Calculated properties

| crystal | symmetry | method | excess of the least direct gap over the band gap in PBEsol-1/2 [eV] |
|---|---|---|---|
| LiGaO2 (lithium metagallate) | Cm | PBEsol-1/2 | 0.00 |